Calculated properties

Formula & Symmetry & Functional & Magnetic moment [μB/atom] \\
\hline
hexagonal H2 Mo1 N2 & P63/mmc & r²SCAN+rVV10 & 0.00 \\
AgZnSe2 & P-4m2 & r2SCAN & 0.00 \\
cubic Li1 Pb1 Sc1 & F-43m & HSE06 & 0.00 \\
orthorhombic Sc1 Se2 & Pnma & r2SCAN & 0.00 \\
tetragonal Br2 Hg1 & I4/mmm & r2SCAN & 0.00 \\
ZnSnO2 & Pmn21 & r²SCAN+rVV10 & 0.00 \\
rhombohedral C1 Mg1 N2 & R-3m & r²SCAN+rVV10 & 0.00 \\
ZnAl2As2Se & Cmc21 & r²SCAN+rVV10 & 0.00 \\
tetragonal In1 Sn3 & P-4m2 & r2SCAN & 0.00 \\
monoclinic Au5 Pd4 & C2/m & r2SCAN & 0.00 \\
GaTeBr & Pnma & HSE06+D3 & 0.00 \\
orthorhombic Be6 Na8 Si41 & Pmm2 & r2SCAN & 0.00 \\
monoclinic As4 Ga3 Ge1 La2 Na1 O2 & P21/m & HSE06 & 0.00 \\
SrFe2OS2 & Pmmn & r2SCAN & 0.00 \\
orthorhombic S3 Y2 & Fddd & r²SCAN+rVV10 & 0.00 \\
CdRh2O4 & Fd-3m & r2SCAN & 0.00 \\
Tl3IO6 & R3 & r2SCAN & 0.00 \\
Y2C electride & - & r²SCAN+D4 & 0.10 \\
rhombohedral Ga1 Ge1 In1 Li1 Sb1 & R3m & r²SCAN+rVV10 & 0.00 \\
trigonal Ag2 K1 Sb2 Sr1 & P-3m1 & r2SCAN & 0.00 \\
GaS & P2/m & HSE06+D3 & 0.00 \\
hexagonal As1 Lu2 Te1 & P63/mmc & r²SCAN+rVV10 & 0.00 \\
monoclinic Al3 Mg1 N5 Si1 & P21 & r²SCAN+rVV10 & 0.00 \\
monoclinic Ag6 Ca1 Ge4 Mg2 O12 & C2/m & r2SCAN & 0.00 \\